Compound & System & Method & Remark & Result \\
\hline
the first transition state in the aqueous cleavage of the Ge-H bond of Ge(SiH3)F2-H (a cluster model of SiGe) by HF & 3 further explicit waters, etchant at 1 mol/L, associative path; at this point: Ge-F forms and H transfer & ωB97M-V/SMD//B3LYP-D4 & - & Wiberg bond index of the Ge–H bond to the leaving group 0.92; IAO partial charge of the central Ge 1.11 e; net atomic charge of the leaving H from IAO population analysis -0.08 e; Wiberg bond order of the Ge–F bond being formed 0.17 \\
gaseous CuCl(PH3)⁺ & doublet, cation of: chloro(phosphine)copper & ωB97X-D3(BJ) & - & Hirshfeld charge of the copper atom 0.57 e; Hirshfeld charge of the chlorine atom 0.02 e; Hirshfeld (stockholder) charge on the phosphane ligand 0.41 e; Hirshfeld spin density on Cu 0.39; Hirshfeld spin density on Cl 0.58; Hirshfeld ρ$_{spin}$(PH₃) 0.03 \\
gaseous Hf(OH)4 & name: tetrahydroxohafnium & ωB97M-V//ωB97X-D3(BJ) & not checked against measurements & vertical ionization energy 11.08 eV; ionization energy (adiabatic) 10.46 eV \\
CH on Ir(111) with 23.3 preadsorbed B atoms per nm² & periodic surface cell of 1.03 square nanometres & RPBE//rev-vdW-DF2 & the same calculation in rev-vdW-DF2 missed its lab check on clean surfaces; the surface itself rearranges; the layer rearranges into a lower form than its reference; the search may have missed a lower arrangement of the layer & formation energy (reference species: CH$_4$(g), H$_2$(g)) 0.15 eV; weakening of adsorption relative to the clean surface (positive if weaker) -0.67 eV \\
a-InGaZnO (In:Ga:Zn = 3:1:2) & O atom (bonded to 2 In and 2 Zn at 1.90 to 2.29 Å), quenched structure 1, no defects & LAK on r2SCAN geometries & such values missed their lab check; a learned potential made the glass & ¹⁷O quadrupole coupling constant (C_Q) -2.49 MHz \\
gaseous As4 & name: tetraarsenic & ωB97M-V without VV10//ωB97X-D3(BJ) & - & dipole moment 0.00 D \\
anatase TiO$_2$:In,Mo (2 In and 1 Mo at Ti sites, 8-formula-unit cell) & relaxed to zero stress, lowest-energy configuration sampled, SG P1, axes as in ideal anatase, a ≤ b & DFT-LDA & the same calculation in PBEsol on the r2SCAN+rVV10 structure missed its lab check & electronic dielectric constant along a 6.18; ε$_∞$ (E ∥ b) 5.92; ε$_∞$ (E ∥ c) 5.75 \\
gas-phase reaction Ni(PF3)4 → Ni(PF3)3 + PF3 & - & RPBE//PBE0-D3(BJ) & the same calculation in ωB97M-V missed its lab check & ΔH$_{rxn}$ at 298 K 95.1 kJ mol⁻¹ \\
reaction CHNH2* → NH2* + CH* on Si/Ti-terminated C54-TiSi2(131) (axes a < b < c) & - & harmonic transition-state theory on RPBE//rev-vdW-DF2 & - & log10 of the forward rate constant in s⁻¹ at 200 °C 6.5; log10 of the forward rate constant in s⁻¹ at 300 °C 7.7; log10 of the forward rate constant in s⁻¹ at 400 °C 8.6; log10 of the site-normalized backward rate constant in s⁻¹ at unit coverages, 300 °C 1.3 \\
a free-standing (101) film of 12 cation layers cut from polar orthorhombic (Pca21) HfO2 & polar axis c, bare & r2SCAN+rVV10 & not checked against measurements; it may have no barrier to the lower form; only metastable & cation layer 7–8 spacing (numbering from the +P face) 1.843 Å; cation layer 8–9 spacing (numbering from the +P face) 1.828 Å; cation layer 9–10 spacing (numbering from the +P face) 1.871 Å; cation layer 10–11 spacing (numbering from the +P face) 1.944 Å; cation layer 11–12 spacing (numbering from the +P face) 1.600 Å \\
F-43m InAs host with zinc incorporated at 1.56% of the indium lattice positions (2.8×10²⁰ cm⁻³) & ordered doping with neutral centers, lattice parameters constrained to undoped r2SCAN+rVV10 values, excluding spin-orbit coupling & TASK on r2SCAN geometries & the same calculation in HSE06 missed its lab check & calculated change in E$_g$ on adding as many holes to the undoped host in jellium 0.006 eV; shift of the absorption edge to higher energy in the dopant-free host with the same number of holes in jellium 0.251 eV; optical effective mass for the same hole doping modelled by a uniform neutralising background instead of dopants 0.452 m₀; unscreened plasma energy of the undoped host at the same hole concentration with a jellium background 0.920 eV \\
HfO$_2$:Ti (6.25 cat%) in the monoclinic P21/c phase & fully relaxed, single Hf$_{30}$Ti$_2$O$_{64}$ SQS & r2SCAN+rVV10 & not checked against measurements & shortest axis of the pseudocubic unit cell 5.073 Å; intermediate edge length of the pseudocubic cell 5.165 Å; longest pseudocubic lattice parameter 5.252 Å \\
gas-phase dissociative ionization e⁻ + ZnMe(OMe) → Zn(OMe) + CH3⁺ + 2 e⁻ & - & CCSD(T)//ωB97X-D3(BJ) & not checked against measurements & 0 K thermochemical limit for the reaction 13.12 eV \\
the reaction TiCpCl2* → TiCpCl* + Cl* on N/Ti-terminated TiN(100) & - & r2SCAN+rVV10//rev-vdW-DF2 & the same calculation in rev-vdW-DF2 missed its lab check & reaction barrier measured from the adsorbed reactant 0.68 eV \\
(100) facet of HfF$_4$ & reaction Hf* + 4 F* + Htfac(g) → Hf vacancy + HfF3(tfac)(g) + HF(g) (tfac = trifluoroacetylacetonate) at a top Hf atom (originally bonded to 6 F), in-plane supercell area: 1.52 nm2 & ωB97M-V//r2SCAN+rVV10 & r2SCAN+rVV10 missed its lab check on which materials etch & energy of the overall reaction per atom removed 3.42 eV \\
amorphous TiO$_2$ surface with an OH density of 4.1 nm⁻² & reaction O-[C6H11]* + MoCl5 → O-MoCl4* + [C6H11]Cl at a full inhibitor layer of 3-hexyne (bound by hexyne + H* → C6H11*; 2.7 per nm²), less one molecule per cell,, 1.46 nm² supercell, gas pressure 10 Pa & transition-state theory on r2SCAN+rVV10 & not checked against measurements; an unconfirmed saddle; one patch of a glass that a learned potential made; with estimated vibrations & log10 of the frequency factor for reaction of the adsorbed molecule in s⁻¹ at 400 °C 11.6; decadic logarithm of the rate coefficient in s⁻¹ for reaction out of the adsorbed state at 400 °C -0.1 \\